Within r2SCAN shifted to the HSE06 gap, LaWN3 (space group R3m) is found to have a refractive index at long wavelengths of 3.21, an electronic permittivity of 10.3, a refractive index at 589 nm of 3.60, a birefringence at long wavelengths of 0.344, a birefringence at 589 nm of 0.462 and an onset of direct absorption at 1 per μm of 2.72 eV.

Within r2SCAN+rVV10 shifted to the HSE06 gap, Sr2SeBr2 (space group R-3m) is found to have a refractive index at long wavelengths of 1.90, an electronic permittivity of 3.61, a refractive index at 589 nm of 1.96, a birefringence at long wavelengths of 0.033, a birefringence at 589 nm of 0.040 and a Abbe number of 23.

Within r2SCAN shifted to the HSE06 gap + SOC, SrMgI4 (space group P2/m) is found to have a refractive index at long wavelengths of 1.97, an electronic permittivity of 3.89, a refractive index at 589 nm of 2.03, a birefringence at long wavelengths of 0.038, a birefringence at 589 nm of 0.045 and a Abbe number of 22.

C11H13N5O5 (space group P1) was studied in r2SCAN+rVV10 shifted to the HSE06 gap, where its refractive index at long wavelengths equals 1.77, its electronic permittivity equals 3.14, its refractive index at 589 nm equals 1.81, its birefringence at long wavelengths equals 0.373, its birefringence at 589 nm equals 0.419 and its Abbe number equals 24.

Cs2KAmBr6 (space group Fm-3m) was studied in r2SCAN+rVV10 shifted to the HSE06 gap, where its refractive index at long wavelengths equals 1.65, its electronic permittivity equals 2.74, its refractive index at 589 nm equals 1.68, its Abbe number equals 22, its onset of direct absorption at 1 per μm equals 2.80 eV and its calculated onset above band gap equals 0.13 eV.

Within r2SCAN+U shifted to the HSE06 gap, CsCeSn2Br8 (space group P-1) is found to have a refractive index at long wavelengths of 1.83, an electronic permittivity of 3.33, a refractive index at 589 nm of 1.87, a birefringence at long wavelengths of 0.084, a birefringence at 589 nm of 0.097 and a Abbe number of 26.

Li6Te2S (space group I4/mmm) was studied in r2SCAN shifted to the HSE06 gap, where its refractive index at long wavelengths equals 2.12, its electronic permittivity equals 4.48, its refractive index at 589 nm equals 2.21, its birefringence at long wavelengths equals 0.024, its birefringence at 589 nm equals 0.030 and its Abbe number equals 17.

Within r2SCAN shifted to the HSE06 gap, NaPF6 (space group Fm-3m) is found to have a refractive index at long wavelengths of 1.29, an electronic permittivity of 1.67, a refractive index at 589 nm of 1.30, a Abbe number of 150, an onset of direct absorption at 1 per μm of 10.87 eV and a calculated onset above band gap of 1.06 eV.